Calculated properties

Crystal; Space group; Case; Functional; Remark; Result
2×1 reconstruction of clean Si₀.₂₅Ge₀.₇₅(001); -; gain peak (mostly the Si-H stretch of SiH3 bonded to Si) in the infrared difference spectrum (after less before, reacting groups only, field normal to the surface, 20 cm-1 line width) of the step Si2H6(g) → Si2H5* + H* (at the two atoms of one dimer (bare Si and bare Si)), A_cell = 2.5 nm²; r2SCAN+rVV10; "not checked against measurements; the product may have lower forms"; infrared intensity gained (per cell, as that of one line of the same height) 48 km/mol
amorphous SiO2 with 2.1 OSiMe3 and 2.1 OH per nm²; -; etch step (*O)3Si(OSi(CH3)3) + HF(g) + NH3(g) → (*O)2SiF(OSi(CH3)3) + *OH + NH3(g) (HF breaking the Si-O back bond, with NH3 as the proton's relay), at the Si that starts bonded to O at 1.59, O at 1.61, O at 1.65 and O at 1.65 Å, whose 1.61 Å bond breaks, 1.45 nm² cell; HSE06-D3(BJ)//r2SCAN+rVV10; "r2SCAN+rVV10 missed its lab check on barriers; one patch of a glass that a learned potential made; one site of one small amorphous model"; "activation barrier (from the adsorbed state) 0.96 eV; transition-state energy (relative to the separated reactants) -0.44 eV; reverse barrier (from the adsorbed products) 0.27 eV"
zinc-blende GaAs; F4̄3m; complex of Mg replacing Ga and O replacing As (Mg_Ga–O_As), charge 0, Cs symmetry, local vibrational mode: the 3rd highest of 4, shared by the defect's Mg and O; RPBE at r2SCAN's lattice; -; harmonic wavenumber (64-site cell, one k-point) 323 cm-1
Sc_Zr at the 180° domain wall on (010) in polar orthorhombic ZrO₂ (space group Pca2_1); -; Pbca-type wall (tetragonal X2⁻ mode changes sign, polar layers in register), net charge -1, defect at fractional position (0, 0, 0) of the nonpolar parent, wall area 54 Å² per defect, wall migration by the shift-across path (O crosses the cation plane); PBEsol on r2SCAN+rVV10 geometries; "not checked against measurements; uncorrected for its images' field, which can attract the wall"; "barrier for the wall to step through the defect (easier direction) 0.692 eV; barrier for the wall to step through the defect (harder direction) 0.693 eV; highest overall climb for the wall to pass the defect (easier direction) 0.692 eV; highest overall climb for the wall to pass the defect (harder direction) 0.693 eV"
MeOH adsorbed on bare Si(111), with adatoms and rest atoms (2×2); -; coverage 0.65 per nm², intact; r2SCAN+rVV10; this method missed its lab check; adsorption energy (negative if bound) -0.58 eV
Y_Sr-doped cubic SrTiO₃ (Pm-3m) at 6.25% Sr-site occupancy (1.0×10^21 cm^-3); -; host at its undoped r2SCAN lattice constants, with an ordered array of neutral impurities; r2SCAN; "not checked against measurements; forms that distort the whole host were lower"; "mean linear lattice strain if the cell were freed -0.086 %; linear lattice strain per dopant density -0.82 Å³; calculated change in the band gap from the dopants' lattice strain alone 0.006 eV"
Ge(110):F with one F per top Ge; -; "etch step (*Ge)GeF3 + H(g) → *Ge• + GeHF3(g) (H• breaking the last Ge-Ge back bond; once the site has reacted with 2 F2), A = 1.36 nm² per surface cell"; r2SCAN+rVV10; "this method missed its lab check on barriers; a barrierless path may exist; semilocal DFT tends to lower or remove radicals' barriers"; "activation barrier (from the adsorbed state) 0.41 eV; transition-state energy (relative to the separated reactants) 0.36 eV"
Sb on Ta's site in amorphous Ta75Si25; -; mean over sites; PBEsol on r2SCAN geometries; "not checked against measurements; a learned potential made the glass; only 2 sites gave a value; sites were chosen for an easy hop of the host's atom"; binding energy to a neighbouring Ta vacancy (positive if they attract) 0.30 eV
coherently strained V film on bare cubic TaN(100); -; -; r2SCAN+rVV10; "this method missed its lab check on wetting; depends on the slab's thickness, as the crystal is unstable; includes a change of the substrate itself; a soft, vacancy-free slab, unlike the real crystal"; "energy per atom to add monolayer 1 from the unstrained bulk metal (negative if it wets) 0.16 eV; change in surface energy from the first monolayer, against the bulk metal 0.26 J/m²"
exchange reaction WOF₄(g) + SiH₂Cl₂(g) → WH(O)F₃(g) + SiHCl₂F(g); -; -; ωB97M-V//ωB97X-D3(BJ) (ωB97X-V for some structures); -; "Eckart tunneling factor at the highest transition state (100 °C) 1; Eckart tunneling factor at the highest transition state (200 °C) 1; Eckart tunneling factor at the highest transition state (300 °C) 1; Eckart tunneling factor at the highest transition state (400 °C) 1"
single Ga adatom on the bare Ti termination of TiN(111); -; -; transition-state theory on RPBE with rev-vdW-DF2's prefactor; "the same calculation in r2SCAN+rVV10 missed its lab check on barriers; the program warned about an electronic state; the slab's magnetism may be an artefact"; "rate per path of hopping in the easiest direction (25 °C) 2.7e+09 s⁻¹; rate per path of hopping in the easiest direction (100 °C) 1.1e+10 s⁻¹; rate per path of hopping in the easiest direction (250 °C) 5.6e+10 s⁻¹; rate per path of hopping in the easiest direction (400 °C) 1.4e+11 s⁻¹"
initially clean Cu(110) with 11.2 Cl atoms added per nm²; -; recoil ejection of Cl from the surface, momentum imparted along the outward normal to the topmost atom, Cl, held to the surface by 2 Cl-Cu bonds, 0.72 nm² surface cell at 0 K; PBEsol on r2SCAN geometries; the same calculation in r2SCAN missed its lab check on differences between elements' cohesive energies; frozen-atom removal energy (to take neutral Cl far away with every atom frozen) 3.77 eV